Simulation summary

The (111) surface of IrCuZn2 in P4/mmm (ending in IrCuZn2 over IrCuZn2) was studied in r2SCAN meta-GGA, where its specific surface energy equals 1.4 J/m².
The (100) face of HfZrMnRh intermetallic in P4mm (terminated by a half layer of HfZr over MnRh) was studied in r2SCAN meta-GGA, where its specific surface energy equals 2.8 J/m².
The (20-1) surface of Sr2InGa2 in C2/m (ending in Sr over SrGa) was studied in r2SCAN meta-GGA, where its specific surface energy equals 0.5 J/m².
The (10-10) face of Cu3Sn intermetallic in P63/mmc (terminated by Sn over Cu) was studied in r2SCAN meta-GGA, where its specific surface energy equals 0.9 J/m².
Within r2SCAN meta-GGA, the (110) face of NbVCr intermetallic in Imma (terminated by a half layer of VCr over Nb) is found to have a specific surface energy of 3.0 J/m².
Within r²SCAN+U+rVV10, the (21-30) face of cesium nickel chloride (CsNiCl3) in P63/mmc (terminated by Cl over Cl, Cs and Cl) is found to have a specific surface energy of 0.3 J/m².
The (100) face of barytocalcite BaCa(CO3)2 (terminated by O over 2 O) was studied in r2SCAN meta-GGA, where its specific surface energy equals 0.4 J/m².
The (0001) face of SiH in P-3m1 (terminated by H over Si) was studied in r²SCAN+rVV10, where its specific surface energy equals 0.1 J/m².
Within r2SCAN meta-GGA, the (010) face of MoTe2O7 in P21/c (terminated by O over O, Te, O and MoO) is found to have a specific surface energy of 0.4 J/m².
Within r2SCAN meta-GGA, the (110) face of cesium silver fluoride (CsAgF3) in I4/mcm (terminated by a half layer of Cs over F) is found to have a specific surface energy of 0.4 J/m².
The (110) face of yttrium platinum antimonide (Y5Pt2Sb) in I4/mcm (terminated by a half layer of Y2Sb2 over 2 Y) was studied in r2SCAN meta-GGA, where its specific surface energy equals 1.2 J/m².
Within r2SCAN meta-GGA, the (210) face of rock-salt TbN (terminated by TbN over TbN) is found to have a specific surface energy of 1.7 J/m².
The (001) face of RuAl6 intermetallic in Cmcm (terminated by a half layer of Al over Al) was studied in r2SCAN meta-GGA, where its specific surface energy equals 1.4 J/m².